compound & system & theory & remark & result \\
\hline
an O vacancy with added H near the interface of amorphous SiO2 on amorphous InGaZnO4 (model 2) & 2.3 Å into the amorphous InGaZnO4 from interface 1 & hybrid DFT (HSE06) & one site in one model; the defect moves or rebonds away from this site; an unsure charge correction; a lower structure may be missing; the passivant doesn't stay bonded at the defect; a nearby site is lower; a lower state of another sort isn't counted; includes a wider rearrangement of the stack; not checked against measurements & E_b(H) at E_F = E_V of a-InGaZnO4 (vs. free H atom, E_b > 0 means bound) 5.15 eV; E_b(H) at E_F = midgap of a-InGaZnO4 (vs. free H atom, E_b > 0 means bound) 3.84 eV; energy required to remove the H atom to a free atom, with the Fermi level at the CBM of amorphous InGaZnO4 2.53 eV \\
regular C-C bond with added H near the interface of SiO2 on the polar faces of 4H-SiC (model 4) & d = 1.1 Å into 4H-SiC, interface 1: SiO2/Si-face 4H-SiC(0001) & DFT (r2SCAN) & one site in one model; the defect moves or rebonds away from this site; not checked against measurements & H binding energy at fixed charge state q = -1 (free-atom reference, positive = bound) 3.45 eV; BE w.r.t. free H atom (positive = bound, E_F at 4H-SiC CB edge) 2.31 eV \\
N_O-H complex near the a-Al2O3/a-InGaZnO4 interface & depth in a-InGaZnO4 = 2.7 Å, relative to interface 2 & DFT (r2SCAN) & one site in one model; includes a wider rearrangement of the stack; an unsure charge correction; its depth differs with its charge; not checked against measurements & H binding energy at fixed charge state q = +3 (free-atom reference, positive = bound) 4.21 eV; H binding energy at fixed charge state q = +2 (free-atom reference, positive = bound) 3.65 eV; E_b(H) at E_F = E_V of a-InGaZnO4 (vs. free H atom, E_b > 0 means bound) 4.27 eV; E_b(H) at E_F = midgap of a-InGaZnO4 (vs. free H atom, E_b > 0 means bound) 4.17 eV \\
V_O with added H near the a-HfO2/a-In2O3 interface & depth in a-In2O3 = 0.6 Å, relative to interface 1 & hybrid DFT (HSE06) & one site in one model; a lower structure may be missing; the passivant doesn't stay bonded at the defect; includes a wider rearrangement of the stack; not checked against measurements & E_b(H) at E_F = E_V of a-In2O3 (vs. free H atom, E_b > 0 means bound) 6.36 eV; E_b(H) at E_F = midgap of a-In2O3 (vs. free H atom, E_b > 0 means bound) 5.35 eV; energy required to remove the H atom to a free atom, with the Fermi level at the CBM of amorphous In2O3 4.33 eV \\
V_O with added H near the a-Al2O3/a-In3GaZn2O8 interface & depth in a-Al2O3 = 0.4 Å, relative to interface 2 & hybrid DFT (HSE06) & one site in one model; a nearby site is lower; a lower state of another sort isn't counted; includes a wider rearrangement of the stack; a lower structure may be missing; the passivant doesn't stay bonded at the defect; its depth differs with its charge; not checked against measurements & E_b(H) at E_F = E_V of a-In3GaZn2O8 (vs. free H atom, E_b > 0 means bound) 4.51 eV; E_b(H) at E_F = midgap of a-In3GaZn2O8 (vs. free H atom, E_b > 0 means bound) 3.38 eV \\